DFT results

HSEsol gives LiI (Fm-3m) a highest Γ phonon frequency (with NAC) of 286 cm⁻¹ and a long-wavelength LO phonon frequency ωLO of 286 cm⁻¹.